{"formula": "SrSnTi2O6", "sg": "P4/mmm", "xc": "DFT-PBEsol", "V/N [Å³ per atom]": 12}
{"formula": "Pd2Ag7Cu3Sn4", "sg": "Pm", "case": "uniaxially strained by -3.6% along [001], zero transverse strain", "xc": "DFT-PBEsol", "mean nearest-neighbour distance [Å]": 2.741, "min. Pd–1NN distance [Å]": 2.725, "longest Pd–X distance (X = first-shell neighbor) [Å]": 2.983}
{"formula": "GaAlAsSb", "sg": "Pmm2", "xc": "DFT-HSE06", "calculated direct band gap [eV]": 0.912}
{"formula": "InGaAl2O6", "sg": "R3", "xc": "MACE-MPA-0 (machine-learned potential)", "elastic stiffness coefficient c44 [GPa]": 82.22, "Poisson's ratio νH in the Hill approximation": 0.291, "polycrystalline longitudinal elastic wave velocity vl [km/s]": 7.629, "transverse sound velocity vt of the polycrystalline aggregate [km/s]": 4.142, "Debye characteristic temperature from elastic data [K]": 637.6}